First-principles data

Task: estimate the r2SCAN meta-GGA result for SrAuZn3 [I4mm].
Answer: electronic DOS at the Fermi energy 0.50 per eV per atom

Task: estimate the r2SCAN meta-GGA result for Rh₂PtGa₃ [P-3m1].
Answer: N(EF) including spin-orbit coupling 0.68 per eV per atom

Task: estimate the HSE06 hybrid DFT result for BaNbO₃ [P6₃/mmc].
Answer: computed Eg 0.9 eV

Q: What does r2SCAN meta-GGA give for La3Pd2Au [R-3c]?
A: The interband contribution to ε2 at 0.5 eV is 58, the interband contribution to ε2 at 0.75 eV is 39, the interband contribution to ε2 at 1 eV is 33, the interband contribution to ε2 at 1.25 eV is 32, the interband contribution to ε2 at 1.5 eV is 24 and the interband contribution to ε2 at 2 eV is 14.

Q: What does r2SCAN+U give for Co₃O₂F₄ [P2₁/c]?
A: The elastic stiffness constant C11 is 165 GPa, the elastic stiffness constant C12 is 122 GPa, the elastic stiffness constant C13 is 107 GPa, the elastic stiffness constant C22 is 176 GPa, the elastic stiffness constant C23 is 118 GPa and the elastic stiffness constant C33 is 241 GPa.

Task: estimate the r2SCAN meta-GGA result for Ag2PtF6 [P42/mnm].
Answer: electron density-of-states effective mass 4.0 m0, conduction-band effective DOS at 300 K 2e+20 cm⁻³, spacing of the two lowest CBs 0.00 eV, effective mass of holes 5.2 m0, density of states effective mass of holes 11 m0 and effective density of states in the valence band at 300 K 9.5e+20 cm⁻³

Q: What does HSE06 hybrid DFT give for CaPdPb [Pnma]?
A: The computed Eg is 0.0 eV.

Q: What does r2SCAN meta-GGA give for Y8CP3Se4 [R-3m]?
A: The Y 4d orbital occupancy per atom is 2.0, the C 2p orbital occupancy per atom is 3.4, the C 2p-band center vs. EF (occupied states) is -2.20 eV, the P 3p orbital occupancy per atom is 4.0, the P 3p-band center vs. EF (occupied states) is -3.30 eV and the Se 4p orbital occupancy per atom is 4.7.